Simulation summary

amorphous In-Ga-Zn oxide (In:Ga:Zn = 2:1:2), O atom (bonded to 2 In and 1 Ga; 3.30 Å from the defect) at an O vacancy (charge +2; the missing O was bonded to 2 In, 1 Ga and 1 Zn; nearest metals Ga at 2.1 Å, Zn at 2.4 Å, In at 2.4 Å, In at 2.7 Å and Ga at 3.0 Å) / HSE06 on r2SCAN geometries (remark: such values missed their lab check; a learned potential made the glass; includes a lasting rearrangement of the glass) / quadrupole coupling C_Q of ¹⁷O 4.75 MHz
gallium zinc oxide (amorphous, 2 Ga per 1 Zn), O atom (bonded to 1 Ga and 2 Zn; 3.18 Å from the defect) at an O vacancy (charge 0; the missing O was bonded to 3 Ga; nearest metals Ga at 1.4 Å, Ga at 1.9 Å, Ga at 2.7 Å, Zn at 3.2 Å and Ga at 3.5 Å) / LAK on r2SCAN geometries (remark: such values missed their lab check; a learned potential made the glass) / quadrupole coupling C_Q of ¹⁷O 4.66 MHz
indium zinc oxide (amorphous, 5 In per 1 Zn), O atom (bonded to 4 In at 2.10 to 2.29 Å), pristine structure from quench run 3 / r2SCAN (remark: such values missed their lab check; a learned potential made the glass) / quadrupole coupling C_Q of ¹⁷O 2.62 MHz / field-gradient asymmetry η 0.83
indium gallium oxide (amorphous, 1 In per 2 Ga), O atom (bonded to 3 Ga; 3.51 Å from the defect) at interstitial H (charge -1; as a hydroxyl; nearest metals Ga at 2.4 Å, In at 2.6 Å, Ga at 2.7 Å, Ga at 2.8 Å and Ga at 3.1 Å) / HSE06 on r2SCAN geometries (remark: such values missed their lab check; a learned potential made the glass; metals trap two of the electrons, and in HSE06 such forms are almost never as stable as charge +1; includes a lasting rearrangement of the glass) / quadrupole coupling C_Q of ¹⁷O 5.96 MHz
indium gallium oxide (amorphous, 3 In per 1 Ga), O atom (bonded to 3 In; 3.29 Å from the defect) at an O vacancy (charge +2; the missing O was bonded to 2 In and 1 Ga; nearest metals Ga at 2.1 Å, In at 2.5 Å, In at 2.7 Å, In at 3.1 Å and In at 3.2 Å) / LAK on r2SCAN geometries (remark: such values missed their lab check; a learned potential made the glass) / quadrupole coupling C_Q of ¹⁷O 2.86 MHz
amorphous oxide with a metal composition of In:Ga:Zn = 2:1:3, O atom (bonded to 2 Ga and 1 Zn at 1.84 to 1.93 Å), pristine structure from quench run 3 / HSE06 on r2SCAN geometries (remark: such values missed their lab check; a learned potential made the glass) / quadrupole coupling C_Q of ¹⁷O 6.03 MHz
gallium zinc oxide (amorphous, 5 Ga per 1 Zn), O atom (bonded to 2 Ga and 1 Zn at 1.84 to 1.95 Å), pristine structure from quench run 4 / HSE06 on r2SCAN geometries (remark: such values missed their lab check; a learned potential made the glass) / quadrupole coupling C_Q of ¹⁷O 5.88 MHz
amorphous-phase Ga<sub>2</sub>O<sub>3</sub>, O atom (bonded to 3 Ga; 3.17 Å from the defect) at an O vacancy (charge 0; the missing O was bonded to 2 Ga; nearest metals Ga at 1.4 Å, Ga at 1.6 Å, Ga at 2.7 Å, Ga at 3.6 Å and Ga at 3.6 Å) / LAK on r2SCAN geometries (remark: such values missed their lab check; a learned potential made the glass) / quadrupole coupling C_Q of ¹⁷O 4.53 MHz
amorphous In-Ga oxide (In:Ga = 1:1), O atom (bonded to 3 In and 1 Ga; 3.34 Å from the defect) at an O vacancy holding one H (charge +1; as H on metal; the missing O was bonded to 3 In and 1 Ga; nearest metals In at 2.0 Å, In at 2.1 Å, Ga at 2.4 Å, In at 2.6 Å and In at 3.8 Å) / LAK on r2SCAN geometries (remark: such values missed their lab check; a learned potential made the glass; the sign means little, as η is near 1) / quadrupole coupling C_Q of ¹⁷O -2.26 MHz
amorphous InGaZnO<sub>4</sub> generated with a cooling rate of 3 K/ps, O atom (bonded to 1 In and 2 Ga; 2.70 Å from the defect) at interstitial H (charge -1; as H on metal; nearest metals In at 1.8 Å, Zn at 2.5 Å, Ga at 2.9 Å, In at 3.1 Å and Ga at 3.1 Å) / HSE06 on r2SCAN geometries (remark: such values missed their lab check; a learned potential made the glass; usually not the lowest form at this charge; includes a lasting rearrangement of the glass) / quadrupole coupling C_Q of ¹⁷O 5.21 MHz
amorphous In-Ga-Zn oxide (In:Ga:Zn = 3:1:2), O atom (bonded to 1 In, 1 Ga and 1 Zn; to 2 In, 1 Ga and 1 Zn without the defect; 2.90 Å from the defect) at interstitial H (charge -1; as H on metal; nearest metals Zn at 1.7 Å, In at 1.9 Å, In at 2.2 Å, In at 2.8 Å and In at 3.2 Å) / HSE06 on r2SCAN geometries (remark: such values missed their lab check; a learned potential made the glass; usually not the lowest form at this charge) / quadrupole coupling C_Q of ¹⁷O 2.85 MHz
amorphous In-Ga-Zn oxide (In:Ga:Zn = 10:1:1), O atom (bonded to 2 In and 1 Ga at 1.84 to 2.17 Å), defect-free, quenched sample 7 / r2SCAN (remark: such values missed their lab check; a learned potential made the glass) / quadrupole coupling C_Q of ¹⁷O 5.38 MHz / field-gradient asymmetry η 0.40
amorphous In-Ga oxide (In:Ga = 1:5), O atom (bonded to 1 In and 2 Ga; 2.16 Å from the defect) at interstitial H (charge +1; as a hydroxyl; nearest metals Ga at 2.3 Å, In at 2.6 Å, Ga at 2.7 Å, In at 2.9 Å and In at 2.9 Å) / r2SCAN (remark: such values missed their lab check; a learned potential made the glass) / quadrupole coupling C_Q of ¹⁷O 4.32 MHz / field-gradient asymmetry η 0.69
amorphous In-Zn oxide (In:Zn = 2:1), O atom (bonded to 4 In at 2.08 to 2.19 Å), defect-free, quenched sample 8 / r2SCAN (remark: such values missed their lab check; a learned potential made the glass) / quadrupole coupling C_Q of ¹⁷O -2.35 MHz / field-gradient asymmetry η 0.47
amorphous oxide with a metal composition of In:Ga:Zn = 1:4:1, O atom (of a hydroxyl; neighbours Ga at 1.87 Å (which has 4 O), In at 2.25 Å (6 O); H at 0.971 Å; 0.97 Å from the defect) at interstitial H (charge +1; as a hydroxyl; nearest metals Ga at 2.3 Å, In at 2.8 Å, Ga at 3.0 Å, Zn at 3.1 Å and Ga at 3.2 Å) / r2SCAN (remark: such values missed their lab check; a learned potential made the glass; includes a lasting rearrangement of the glass) / quadrupole coupling C_Q of ¹⁷O 7.74 MHz / field-gradient asymmetry η 0.65
amorphous In-Zn oxide (In:Zn = 1:2), O atom (bonded to 2 In and 2 Zn; 2.92 Å from the defect) at an O vacancy holding one H (charge +1; as H on metal; the missing O was bonded to 1 In and 3 Zn; nearest metals Zn at 1.7 Å, Zn at 2.0 Å, Zn at 2.3 Å, In at 2.8 Å and In at 3.1 Å) / LAK on r2SCAN geometries (remark: such values missed their lab check; a learned potential made the glass; includes a lasting rearrangement of the glass; the sign means little, as η is near 1) / quadrupole coupling C_Q of ¹⁷O 2.60 MHz